Computed values

Crystal  Symmetry  System  Theory  Remark  Result
SrPd2In  #194  -  PBEsol  -  C33 52.90 GPa; C44 17.97 GPa; Poisson's ratio νH in the Hill approximation 0.278; longitudinal sound speed in the polycrystalline material 3.336 km/s; aggregate shear-wave velocity VS 1.850 km/s; θD from the mean sound velocity 215.9 K
CuZnBi  #216  -  r2SCAN  -  lattice parameter a 6.226 Å
Sc5Ru4Rh  #123  -  r2SCAN  -  electronic density of states near the Fermi level (within about 0.4 eV) 0.718 states/eV per atom
Ba4SiGeO8  Pm  -  HSE06  -  average bond length from Si to its 4 closest atoms 1.639 Å; average bond length from Ge to its 4 closest atoms 1.755 Å
Pt3In8Ga  #221  (1 1 1) facet, t_film = 3.7 Å  r2SCAN+SOC  doubtful  electronic density of states near the Fermi level (within about 0.2 eV) 0.589 states/eV per atom
YScIn2N4  #119  (1 0 0) facet, t_film = 4.7 Å  PET-OMAD-S (machine-learned potential)  -  specific surface energy 0.89 J/m2
Ba2ZnSn  #225  (1 1 0) facet, t_film = 8.7 Å  r2SCAN  -  electron work function 2.83 eV
Ti2MoSb  #123  -  PBEsol  -  θD from the mean sound velocity 386.1 K
Fe2HfSi2  #57  (0 1 0) facet, t_film = 13.9 Å  vdW-DF-C09  -  electron work function 4.09 eV
FeMnCo2Ni8  #162  -  PBEsol  -  electronic density of states near the Fermi level (within about 0.4 eV) 1.223 states/eV per atom; spin polarisation near the Fermi level -36.36 %; Hill-averaged shear modulus GH 102.2 GPa; polycrystalline Young's modulus (Hill) 264.6 GPa; C11 353.3 GPa; C12 157.3 GPa
CsK4CuO2Se  #123  Zn_{Cu} center, 1/4 substitution  DD-r2SCANH  -  calculated largest energy gap near the Fermi level 2.205 eV; maximum local spin moment 0.126 μB
IrCo2NiGa4  #166  (11-20) facet, t_film = 8.2 Å  HSE06  -  calculated bandgap 0.00 eV
Pb5SnSe6  #38  nanosheet, 2 monolayers  LDA  doubtful  IP 4.44 eV
rubidium  #139  (0 0 1) facet, t_film = 5.3 Å  HISS  doubtful: it includes the strain energy of another functional's geometry  specific surface energy 0.09 J/m2
Ta2NbWC2  #156  (11-20) facet, t_film = 9.3 Å  vdW-DF3-opt2  doubtful: it includes the strain energy of another functional's geometry  specific surface energy 3.72 J/m2
Bi2GeO5  #36  -  MACE-MPA-0+D3(BJ) (machine-learned potential)  -  formation energy per atom -1.68 eV/atom
Ca8Sb5Te  #82  neutral Va_{Sb} center (site 2 of 2), 28-atom cell, μi = μi(pure element)  HSE06  doubtful: it includes the strain energy of another functional's geometry  E_f 1.40 eV
Y2Ir3GaSi4  #115  -  HSE06  -  electronic density of states near the Fermi level (within about 0.4 eV) 0.377 states/eV per atom
Pd2NiAu  R-3m  (10-10) surface, 5.6 Å film  HSE06  -  net magnetization 0.45 Bohr magnetons per atom
InAl3Sb4  #160  (11-20) facet, t_film = 8.8 Å  N12  -  IP 4.50 eV
Ca4SnTe5  #139  -  PBEsol  -  refractive index at a wavelength of 193 nm 1.348; Im(ñ) at 193 nm 2.136
CaGa4O7  C2/c  Cu substituting for Ga (site 2 of 2), 1 in 8  PBEsol  -  net μ_spin per cell 2 μB; maximum local spin moment 0.871 μB
TaMoS2Se2  P3m1  P substituting for Se (site 1 of 4), 1 in 12  HSE06+D3(BJ)  doubtful: it includes the strain energy of another functional's geometry  ΔE_sub 1.60 eV
Ti4AlN3 MAX phase  -  Ca_{Ti} center (3-fold site), 12.5% Ca substitution  PBEsol  doubtful  net μ_spin per cell 0.469 μB; maximum local spin moment 0.075 μB